DFT results

At the GGA-PBEsol level, cubic perovskite calcium stannate in Pm3̄m (on the lattice of PbSnO3) shows an average nearest-neighbor distance of 2.202 Å and an avg. NN distance at the Ca site (12 neighbors) of 2.875 Å.

According to PET-OMAD-S (machine-learned potential), monoclinic HfTi₃Si₂Ge₂ in Pm has a G_VRH of 80.75 GPa and a modulus of elasticity (Hill average) of 202.5 GPa.

At the PBE+D3(BJ) level, TaMo3S6Se2 in Pm (+2% biaxial strain in the (001) plane, other dimensions held) shows an average nearest-neighbor distance of 2.446 Å, a minimum first-shell distance around Ta of 2.445 Å and a longest center-to-vertex distance in the Ta coordination polyhedron of 2.578 Å.

At the GGA-PBEsol level, monoclinic InAl₂AsP₂ in Cm shows an ε(0) of 12.0.

According to r²SCAN, NbNH in Pmn21 has an electronic density of states near the Fermi level (within about 0.2 eV) of 0.716 states/eV per atom.

At the MACE-MPA-0 (machine-learned potential) level, perovskite lanthanum lutetium oxide shows an average volume per atom of 14.6 Å³ per atom.

According to PET-MAD-S 1.6 (machine-learned potential), monoclinic InGaAlP₃ in Cm has an average volume per atom of 22.0 Å³ per atom.

At the GGA-PBEsol level, monoclinic FeNiB₂ in P2₁/m (-0.75% uniaxial strain along [100]) shows a length of lattice vector a of 3.892 Å, a lattice parameter b of 3.020 Å, a unit-cell edge length c of 5.215 Å, a ρ of 7.380 g/cm3, an average nearest-neighbor distance of 1.941 Å and a minimum first-shell distance around Fe of 2.070 Å.

According to GGA-PBEsol, trigonal Co₃PdMn₂ in P3m1 (+6.75% shear strain between [0001] and [11-20]) has an electronic density of states near the Fermi level (within about 0.2 eV) of 1.276 states/eV per atom, a spin polarization near EF of -34.24 %, a maximum site-projected spin moment of 1.717 Bohr magnetons, an energy relative to the unstrained structure of 14.33 meV atom⁻¹ and a shearing stress of 5.910 GPa.

According to r²SCAN, trigonal Ag₁₄Fe₂O₉ in P3̄ has a maximum site-projected spin moment of 3.900 Bohr magnetons.

According to GGA-PBEsol, orthorhombic Cd₂Hg₂SeSTe₂ in Pmm2 (-2.25% biaxial strain in the (010) plane) has an average volume per atom of 29.7 Å³ per atom.

According to DFT-LDA, trigonal Hf₃ZrNb₂N₆ in P3m1 has an electronic density of states near the Fermi level (within about 0.4 eV) of 0.343 states/eV per atom.

At the PBE+D3(BJ) level, rhombohedral Cs₂CdTe₂O₆ in R3̄m shows a CBM effective mass of 2.05 m_0.

According to GGA-PBEsol, Zr2MoN3 in P-3m1 has an electronic density of states near the Fermi level (within about 0.2 eV) of 0.491 states/eV per atom.

At the GGA-PBE level, Ga4N2PAs in P3m1 (+0.75% uniaxial strain along [0001]) shows an electronic density of states near the Fermi level (within about 0.2 eV) of 0.080 states/eV per atom, an energy relative to the unstrained structure of 0.566 meV atom⁻¹ and a uniaxial stress (tension positive) of 1.358 GPa.

According to GGA-PBE, tetragonal TaCoNi₈Al₂ in P4/mmm has a formation enthalpy of -0.41 eV atom⁻¹.

At the GGA-PBEsol level, tetragonal Ta₂VC₂Si in I4mm shows an average volume per atom of 13.0 Å³ per atom.

According to PET-OMat-S (machine-learned potential), trigonal Zr₂Si₄CGe₅ in P3m1 has an average volume per atom of 20.3 Å³ per atom.

According to GGA-PBE, tetragonal Pb₃ZrHf₂O₉ in P4/mmm (remark: doubtful: it includes the strain energy of another functional's geometry) has a formation enthalpy of -2.52 eV atom⁻¹.

According to GGA-PBEsol, hexagonal MoVP₂I₂ in P6̄m2 (at 0.5 GPa) (remark: doubtful) has a magnetization M of 0.37 Bohr magnetons per atom.

According to GGA-PBEsol, rhombohedral Cr₃VSi₄ in R3 has a ρ of 5.471 g/cm3, an average nearest-neighbor distance of 2.314 Å, a length of lattice vector a of 6.474 Å, a unit-cell edge length c of 8.008 Å and an avg. NN distance at the V site (13 neighbors) of 2.628 Å.

At the GGA-PBEsol level, Sr2ZrSnO6 in I4/m shows a length of lattice vector a of 5.710 Å, a unit-cell edge length c of 8.240 Å, a ρ of 5.949 g/cm3 and an average nearest-neighbor distance of 2.165 Å.

At the GGA-PBEsol level, tetragonal BaPbSn₂Se₆ in P4/mmm shows an average volume per atom of 28.8 Å³ per atom.

According to GGA-PBEsol, orthorhombic Cd₂ZnF₆ in Immm has a formation enthalpy of -2.14 eV atom⁻¹.

According to r²SCAN, tetragonal Hg₂NiF₆ in P4₂/mnm has a magnetization M of 0.22 Bohr magnetons per atom.

According to PET-OMat-S (machine-learned potential), rhombohedral Zn₂TeSe in R3̄m has a wavenumber of the lowest-lying optical phonon at the Brillouin zone centre (negative if imaginary) of -50.81 cm-1.

At the DFT-LDA level, PdAuSn8 in C222 shows an average volume per atom of 23.6 Å³ per atom.

According to GGA-PBE, ScGe in Cmcm has an average volume per atom of 19.3 Å³ per atom.

According to PBE+rVV10L, orthorhombic ZrTiSi₂ in Pmc2₁ has an electronic density of states near the Fermi level (within about 0.2 eV) of 0.291 states/eV per atom.

According to RPBE, Ag2PtO2 in R-3m has an electronic density of states near the Fermi level (within about 0.2 eV) of 0.265 states/eV per atom.

According to SCAN, tetragonal Sn₂GeSi₅ in P4̄2m has an average volume per atom of 23.6 Å³ per atom.

According to GW (G0W0 from LDA), rutile hafnia has a calculated energy band gap of 5.86 eV. As measured, HfO2 (phase not stated) has a band gap of 5.68 eV.